Simulation summary

Compound  Case  Method  Remark  Mean bond length ⟨r⟩ of the stretching bonds [angstrom]
clean p(2×2)-reconstructed Si(100) surface with asymmetric dimers  band of the antisymmetric C-H stretch of CH3 bonded to N (the lower in wavenumber of 2 such; one mode per cell) at the reacting site after the step Hf(NEtMe)4 → Hf(NEtMe)3* + NEtMe*, cell covering 1.2 square nanometres  rev-vdW-DF2  the product may have lower forms  1.110
α-cristobalite SiO2(101) with 4.9 single silanols per nm²  band of the antisymmetric C-H stretch of CH3 bonded to O (2 modes per cell) at the reacting site after the step O-H* + Hf(MeCp)2Me(OMe) → O-Hf(MeCp)2(OMe)* + CH4, 1.6 nm² cell  rev-vdW-DF2  the product may have lower forms  1.104
β-Si3N4(0001) covered with NH2 (6.0 nm⁻²) and NH (6.0 nm⁻²)  band of the N-H stretch of hydrogen-bonded NH bonded to Hf and Si (one mode per cell) at the reacting site after the step N-H* + Hf(MeCp)2Me(OMe) → N-Hf(MeCp)2(OMe)* + CH4, cell covering 1.5 square nanometres  rev-vdW-DF2  the product may have lower forms  1.038